DFT results

Within r2SCAN, Ba$_2$YAsO$_6$ (Fm$\bar{3}$m) is found to have a total magnetic moment per atom of 0.00 Bohr magnetons per atom.
RbAgTa2O6 (Fm-3m) was studied in LDA, where its total magnetic moment per atom equals 0.00 Bohr magnetons per atom.
Within rev-vdW-DF2, Tl$_2$PtBr$_4$ (I4/mmm) is found to have a total magnetic moment per atom of 0.00 Bohr magnetons per atom.
Within r2SCAN, Cs2In3 (I4/mmm) is found to have a total magnetic moment per atom of 0.00 Bohr magnetons per atom.
Within r2SCAN+rVV10, NbO$_2$(ClO$_2$) (P1) is found to have a total magnetic moment per atom of 0.00 Bohr magnetons per atom.
Bi$_4$CdSe$_7$ (P$\bar{3}$m1) was studied in vdW-DF3-opt2, where its total magnetic moment per atom equals 0.00 Bohr magnetons per atom.
KGe$_2$H (P3m1) was studied in r2SCAN, where its total magnetic moment per atom equals 0.00 Bohr magnetons per atom.
Na$_2$ZrBr$_6$ (P$\bar{3}$1m) was studied in rev-vdW-DF2, where its total magnetic moment per atom equals 0.00 Bohr magnetons per atom.